Calculated properties

hybrid DFT (HSE06) run on tetragonal ZrAgAu in I4mm finished: lowest optical phonon at the zone centre (negative if imaginary) = 108.0 cm⁻¹
DFT (PBEsol) run on B2 MnPd in Pm-3m, -1.2% biaxial strain in the (001) plane (remark: not the ground state) finished: lowest optical phonon at the zone centre (negative if imaginary) = 204.5 cm⁻¹